Relaxed structures from a DFT study of SiMe3(NMe2) adsorbed on GaAs(100)-(2×2), ending in As-S pairs

They can include metastable forms and reference structures, such as a clean host or a free molecule. Learned potentials proposed many of the starting structures, and made any amorphous part.

A slab (As36C5Ga32H19NS4Si), relaxed in r2SCAN+rVV10 with the first 36 atoms held:
98
Lattice="11.2952 0 0 0 11.2952 0 0 0 34" pbc="T T F"
H 3.928 4 5
H 10.191 4.471 5
H 9.575 9.648 5
H 4.544 10.119 5
As 6.583 0.917 6.046
As 1.889 1.906 6.046
As 0.935 6.565 6.046
As 7.536 7.554 6.046
As 3.643 3.648 6.442
As 10.476 4.823 6.442
As 9.291 9.296 6.442
As 4.828 10.471 6.442
Ga 2.82 0.202 7.57
Ga 5.652 2.622 7.57
Ga 0.201 2.829 7.589
Ga 2.623 5.642 7.589
Ga 8.467 5.849 7.57
Ga 0.004 8.27 7.57
Ga 5.848 8.477 7.589
Ga 8.271 11.29 7.589
As 9.883 1.412 8.9
As 7.059 4.236 8.859
As 4.236 7.059 8.9
As 1.412 9.883 8.859
As 4.236 1.412 9.121
As 9.883 7.059 9.121
As 1.412 4.236 9.159
As 7.059 9.883 9.159
Ga 0 0 10.432
Ga 5.648 0 10.432
Ga 2.824 2.824 10.432
Ga 8.471 2.824 10.432
Ga 0 5.648 10.432
Ga 5.648 5.648 10.432
Ga 2.824 8.471 10.432
Ga 8.471 8.471 10.432
As 1.456 1.36 11.842
As 7.017 1.462 11.848
As 4.304 4.181 11.84
As 9.814 4.296 11.843
As 7.103 7.008 11.846
As 1.372 7.11 11.848
As 9.947 9.824 11.84
As 4.172 9.938 11.845
Ga 11.27 2.824 13.08
Ga 2.861 5.654 13.091
Ga 5.627 8.472 13.094
Ga 8.489 11.283 13.09
Ga 5.67 2.847 13.422
Ga 8.456 5.641 13.429
Ga 0.007 8.477 13.421
Ga 2.806 11.284 13.421
As 9.884 1.406 14.419
As 1.413 4.239 14.383
As 4.25 7.057 14.445
As 7.065 9.87 14.411
As 4.239 1.421 14.887
As 9.877 7.063 14.914
As 1.402 9.879 14.93
As 7.059 4.247 14.954
Ga 2.594 2.932 16.029
Ga 0.24 5.539 16.041
Ga 5.861 11.186 16.04
Ga 11.178 0.222 16.067
Ga 8.583 2.586 16.062
Ga 5.545 5.896 16.122
Ga 2.938 8.26 16.071
Ga 8.215 8.563 16.097
S 10.469 3.663 17.203
S 3.674 4.773 17.215
S 4.732 9.404 17.198
S 9.32 10.437 17.232
As 7.668 0.788 17.567
As 0.814 2.022 17.558
As 2.034 6.43 17.568
As 6.394 7.714 17.664
H 9.559 6.221 18.131
H 6.456 4.066 18.445
H 8.219 4.169 18.64
H 9.535 7.887 18.733
C 9.717 6.846 19.013
C 7.263 4.278 19.158
H 10.768 6.752 19.3
H 5.031 5.515 19.727
N 7.127 5.622 19.698
H 7.22 3.503 19.938
C 5.857 5.779 20.395
Si 8.578 6.323 20.403
H 5.716 6.813 20.707
H 7.528 8.531 20.81
H 9.814 4.216 20.863
H 5.784 5.131 21.282
C 8.094 7.814 21.41
C 9.453 5.056 21.464
H 8.998 8.321 21.758
H 10.322 5.499 21.957
H 8.799 4.655 22.242
H 7.5 7.556 22.288

A slab (As36C5Ga32H19NS4Si), relaxed in r2SCAN+rVV10 with the first 36 atoms held:
98
Lattice="11.2952 0 0 0 11.2952 0 0 0 34" pbc="T T F"
H 3.928 4 5
H 10.191 4.471 5
H 9.575 9.648 5
H 4.544 10.119 5
As 6.583 0.917 6.046
As 1.889 1.906 6.046
As 0.935 6.565 6.046
As 7.536 7.554 6.046
As 3.643 3.648 6.442
As 10.476 4.823 6.442
As 9.291 9.296 6.442
As 4.828 10.471 6.442
Ga 2.82 0.202 7.57
Ga 5.652 2.622 7.57
Ga 0.201 2.829 7.589
Ga 2.623 5.642 7.589
Ga 8.467 5.849 7.57
Ga 0.004 8.27 7.57
Ga 5.848 8.477 7.589
Ga 8.271 11.29 7.589
As 9.883 1.412 8.9
As 7.059 4.236 8.859
As 4.236 7.059 8.9
As 1.412 9.883 8.859
As 4.236 1.412 9.121
As 9.883 7.059 9.121
As 1.412 4.236 9.159
As 7.059 9.883 9.159
Ga 0 0 10.432
Ga 5.648 0 10.432
Ga 2.824 2.824 10.432
Ga 8.471 2.824 10.432
Ga 0 5.648 10.432
Ga 5.648 5.648 10.432
Ga 2.824 8.471 10.432
Ga 8.471 8.471 10.432
As 1.453 1.367 11.849
As 7.016 1.464 11.839
As 4.297 4.182 11.85
As 9.827 4.293 11.836
As 7.096 7.011 11.85
As 1.369 7.111 11.846
As 9.951 9.823 11.845
As 4.17 9.932 11.836
Ga 8.495 0.001 13.08
Ga 11.289 2.85 13.1
Ga 2.843 5.652 13.102
Ga 5.596 8.453 13.1
Ga 5.668 2.83 13.421
Ga 8.469 5.637 13.407
Ga 0.019 8.479 13.43
Ga 2.806 11.271 13.408
As 9.883 1.427 14.413
As 1.421 4.252 14.437
As 7.044 9.884 14.376
As 4.217 7.051 14.471
As 4.232 1.386 14.876
As 7.086 4.239 14.911
As 9.887 7.053 14.907
As 1.418 9.882 14.945
Ga 11.187 0.254 16.049
Ga 8.217 8.581 16.02
Ga 5.866 11.178 16.035
Ga 8.585 2.604 16.06
Ga 2.665 2.943 16.054
Ga 0.246 5.552 16.113
Ga 5.529 5.807 16.077
Ga 2.912 8.223 16.138
S 10.447 3.68 17.247
S 3.839 4.624 17.198
S 4.798 9.325 17.244
S 9.293 10.464 17.189
As 7.653 0.804 17.549
As 0.822 2.039 17.561
As 6.446 7.662 17.557
As 2.017 6.436 17.713
H 10.233 7.787 17.839
H 0.627 9.498 17.909
C 10.454 7.538 18.879
C 0.888 9.227 18.934
H 10.238 6.479 19.031
H 1.955 9.4 19.075
N 0.572 7.812 19.157
H 9.787 8.138 19.511
H 0.321 9.888 19.602
H 3.521 7.483 20.212
H 1.762 4.846 20.28
H 0.01 4.977 20.407
C 0.954 5.342 20.818
Si 1.109 7.198 20.766
C 2.865 7.751 21.043
H 2.942 8.828 21.204
H 0.997 5.019 21.863
H 3.252 7.259 21.939
H 10.258 7.581 21.978
H 11.246 9.046 21.985
C 11.281 7.956 22.053
H 0.351 7.705 23.052

A slab (As36C5Ga32H19NS4Si), relaxed in r2SCAN+rVV10 with the first 36 atoms held:
98
Lattice="11.2952 0 0 0 11.2952 0 0 0 34" pbc="T T F"
H 3.928 4 5
H 10.191 4.471 5
H 9.575 9.648 5
H 4.544 10.119 5
As 6.583 0.917 6.046
As 1.889 1.906 6.046
As 0.935 6.565 6.046
As 7.536 7.554 6.046
As 3.643 3.648 6.442
As 10.476 4.823 6.442
As 9.291 9.296 6.442
As 4.828 10.471 6.442
Ga 2.82 0.202 7.57
Ga 5.652 2.622 7.57
Ga 0.201 2.829 7.589
Ga 2.623 5.642 7.589
Ga 8.467 5.849 7.57
Ga 0.004 8.27 7.57
Ga 5.848 8.477 7.589
Ga 8.271 11.29 7.589
As 9.883 1.412 8.9
As 7.059 4.236 8.859
As 4.236 7.059 8.9
As 1.412 9.883 8.859
As 4.236 1.412 9.121
As 9.883 7.059 9.121
As 1.412 4.236 9.159
As 7.059 9.883 9.159
Ga 0 0 10.432
Ga 5.648 0 10.432
Ga 2.824 2.824 10.432
Ga 8.471 2.824 10.432
Ga 0 5.648 10.432
Ga 5.648 5.648 10.432
Ga 2.824 8.471 10.432
Ga 8.471 8.471 10.432
As 1.455 1.36 11.839
As 7.019 1.457 11.849
As 4.301 4.187 11.836
As 9.815 4.296 11.845
As 7.102 7.009 11.847
As 1.375 7.108 11.849
As 9.939 9.826 11.835
As 4.174 9.937 11.85
Ga 11.272 2.822 13.08
Ga 2.875 5.666 13.1
Ga 5.628 8.467 13.102
Ga 8.477 11.268 13.1
Ga 5.665 2.847 13.408
Ga 8.451 5.639 13.429
Ga 0.002 8.482 13.405
Ga 2.803 11.289 13.421
As 9.883 1.397 14.412
As 1.428 4.234 14.376
As 7.048 9.868 14.437
As 4.253 7.069 14.472
As 4.238 1.438 14.875
As 7.054 4.237 14.944
As 9.88 7.066 14.905
As 1.385 9.88 14.91
Ga 8.579 2.569 16.049
Ga 2.605 2.941 16.035
Ga 0.254 5.538 16.019
Ga 11.181 0.22 16.06
Ga 5.558 5.893 16.137
Ga 2.941 8.313 16.077
Ga 8.226 8.567 16.111
Ga 5.804 11.177 16.054
S 10.472 3.655 17.189
S 3.673 4.793 17.246
S 4.628 9.498 17.199
S 9.319 10.438 17.246
As 0.817 2.02 17.549
As 7.649 0.784 17.561
As 2.025 6.457 17.557
As 6.456 7.679 17.71
H 9.525 6.316 17.822
H 7.827 4.611 17.924
C 7.569 4.9 18.946
C 9.312 6.573 18.862
H 9.54 7.63 19.007
H 6.5 4.737 19.09
N 7.897 6.315 19.149
H 9.975 5.969 19.494
H 8.131 4.244 19.623
H 4.959 6.684 20.227
H 8.482 9.163 20.34
H 6.729 9.303 20.258
Si 7.378 6.953 20.756
C 7.548 8.808 20.781
C 5.62 6.418 21.054
H 5.534 5.344 21.228
H 7.535 9.145 21.822
H 5.246 6.924 21.948
H 8.535 5.112 21.985
C 8.507 6.202 22.042
H 9.532 6.57 21.952
H 8.153 6.467 23.041
